Ti3Mo13 (space group Amm2), neutral Mo-on-Ti antisite (next to 11 Mo and 3 Ti), 32-atom cell | r²SCAN | greatest distance moved by any host atom 0.027 Å
antifluorite Li2O, Re-for-Li substitution (ReLi), 1 of 32 replaced | PBEsol (remark: doubtful: a label or description may not fit the structure that was computed) | mean distance between the dopant and its 4 nearest neighbours 2.229 Å
Co3PtNi2 (space group P3m1) | EAM (force field) | stiffness matrix element C44 57.15 GPa | Poisson's ratio (Hill) 0.344 | longitudinal sound speed in the polycrystalline material 4.734 km/s | transverse sound velocity v_t of the polycrystalline aggregate 2.310 km/s | Debye temperature Θ_D from the average sound velocity 340.1 K
WMoIrAg, film with its surfaces parallel to the (001) planes, thickness t ≈ 10 Å (ordered-cell indices), Ru substitution at the outermost Mo sites | rev-vdW-DF2 | near-Fermi-level density of states (DOS, window half-width ≈ 0.2 eV) 1.143 states/eV per atom
hexagonal GeSb4Te7 (space group P-3m1), Ti-for-Ge substitution (TiGe), 1 of 4 replaced | vdW-DF (remark: doubtful: the moment doesn't fit the electron count, so bands are partly filled on this k-mesh) | total spin magnetic moment of the cell 1.819 Bohr magnetons | max. atomic spin moment m_s 1.461 Bohr magnetons
Chevrel-phase LaMo6Se8, Br-for-Se substitution (BrSe) (4-fold site), 1 of 16 replaced | BEEF-vdW | near-Fermi-level density of states (DOS, window half-width ≈ 0.4 eV) 0.321 states/eV per atom
AlB2-type USi2, (11-20) facet, 10.0 Å thin film | PBEsol | mean NN distance 2.512 Å | film thickness (nucleus to nucleus) 8.091 Å | shortest nearest-neighbor distance 2.287 Å
Ni6Cu5Al (space group Immm), (001) facet, 10.7 Å thin film | PBEsol | near-Fermi-level density of states (DOS, window half-width ≈ 0.2 eV) 1.038 states/eV per atom
Hf2S3Se, neutral Hf vacancy (VHf) (next to 3 S and 3 Se) in a sheet, supercell size: 36 atoms | HSE06 (remark: doubtful) | E_vac − E_VBM 6.76 eV
TiNi3Si4 (space group Pmc2_1), neutral Ni vacancy (VNi) (12-fold site), pure-element reservoirs, 32-atom supercell | LDA (remark: doubtful: it includes the strain energy of another functional's geometry) | E_f 2.03 eV
TiCoSn (space group P6_3/mmc), neutral antisite Ti on the Co sublattice (TiCo), supercell size: 36 atoms | r²SCAN | mean radial shift ⟨Δr⟩ of the defect's first neighbours (negative if inward) 0.066 Å | greatest distance moved by any host atom 0.252 Å
NbW7 (space group P4/mmm), Mo-for-W substitution (MoW) (site 4 of 4), 1 of 28 replaced | r²SCAN+SOC | near-Fermi-level density of states (DOS, window half-width ≈ 0.4 eV) 0.367 states/eV per atom
Ti5GaSb2 (space group I4/mcm), (101) facet, 9.2 Å thin film | r²SCAN | work function 3.82 eV
Cs2InBr2Cl3 (space group Fmm2) | PET-OMat-S+D3(BJ) (machine-learned potential) | ΔH_f -1.78 eV atom⁻¹
RbLi2YCl6 (space group R-3), neutral Li vacancy (VLi), supercell size: 40 atoms | optPBE-vdW | total spin magnetic moment of the cell 0.999 Bohr magnetons | max. atomic spin moment m_s 0.075 Bohr magnetons
LaY3Te4O4 (space group C2) | r²SCAN+rVV10 | near-Fermi-level density of states (DOS, window half-width ≈ 0.4 eV) 0.183 states/eV per atom